DFT results

Q: What does r2SCAN+rVV10 with HSE06 band edges give for B1 KF (100) covered by chalcopyrite CaGeN2 (001)?
A: The ΔEv (CaGeN2 relative to KF) is 3.95 eV and the ΔEc (CaGeN2 relative to KF) is -0.439 eV.

Task: estimate the r2SCAN+rVV10 result for orthorhombic Ta5B6 (010) covered by hexagonal Mg (0001).
Answer: minimum atom–atom distance between film and substrate 2.26 Å

Task: estimate the r2SCAN+rVV10 result for Im-3m W(100) on P21/c TaON(11-1) (remark: this method failed a lab check: work of separation).
Answer: interfacial work of separation 3.61 J/m^2

Q: What does r2SCAN+rVV10 give for orthorhombic FeAl6 (001) covered by hexagonal Mg (10-10), lattice match 4?
A: The interfacial work of separation is 1.66 J/m^2, the minimum atom–atom distance between film and substrate is 2.67 Å and the CPD is -0.830 eV.

Q: What does r2SCAN+rVV10 with HSE06 band edges give for a rock-salt NbN (100)/trigonal B2O3 (10-11) stack, lattice match 2 (remark: this method failed a lab check: a barrier's change between two metals on one substrate)?
A: The n-SBH is 2.65 eV and the p-SBH is 5.86 eV.

Q: What does r2SCAN+rVV10 give for Fm-3m PbTe(111) on I4/mcm TlInSe2(100)?
A: The interfacial work of separation is 0.208 J/m^2, the minimum atom–atom distance between film and substrate is 3.26 Å and the interface dipole barrier is -0.0565 eV.

Q: What does r2SCAN+rVV10 give for rhombohedral RbErS2 (0001) covered by hexagonal WN (10-12)?
A: The minimum atom–atom distance between film and substrate is 3.48 Å and the interface dipole barrier is 2.60 eV.

Q: What does r2SCAN+rVV10 give for cubic InAs (110) covered by wolframite-type InNbO4 (110)?
A: The interfacial work of separation is 0.621 J/m^2, the minimum atom–atom distance between film and substrate is 2.06 Å and the interface dipole barrier is 0.163 eV.

Task: estimate the r2SCAN+rVV10 with HSE06 band edges result for a hexagonal Co (10-11)/tetragonal Cu2CdSiTe4 (110) stack (remark: this method failed a lab check: a barrier's change between two metals on one substrate).
Answer: n-SBH 0.567 eV and p-SBH 0.572 eV

Task: estimate the r2SCAN+rVV10 result for Pt(001) on NaF(110) (rock salt structure).
Answer: interfacial spacing d 2.42 Å

Q: What does r2SCAN+rVV10 give for F-43m InSb(110) on C2/c LuNbO4(110)?
A: The interfacial work of separation is 0.447 J/m^2, the minimum atom–atom distance between film and substrate is 2.28 Å and the interface dipole barrier is 0.590 eV.

Task: estimate the r2SCAN+rVV10 result for hexagonal Ru (10-10) covered by orthorhombic PdSi (011), lattice match 3.
Answer: interfacial work of separation 3.87 J/m^2, minimum atom–atom distance between film and substrate 2.28 Å and CPD -0.0614 eV